When a surface O atom (bonded to H and 2 Hf; 0.1 Å above the adsorbate-free surface's top heavy atom) beside reacted EtCOOH (split into C3H5O2 (on Hf) and H (on O)) on clean (-111)-oriented monoclinic HfO₂ surface (adsorption density 0.76 nm⁻²) is calculated with r2SCAN on r2SCAN+rVV10 geometries (remark: other products may be lower), the Bader charge of O (ground state) is -1.32 e and the Bader charge of O (with the core hole, counting its charge) is -0.79 e.
When a surface O atom (bonded to 3 Al, and to C of the adsorbate; 0.1 Å below the adsorbate-free surface's top heavy atom) beside intact adsorbed CH2 on bare α-Al2O3(0001) (coverage 0.73 per nm²) is calculated with r2SCAN on r2SCAN+rVV10 geometries, the Bader charge of O (ground state) is -1.41 e and the Bader charge of O (with the core hole, counting its charge) is -0.83 e.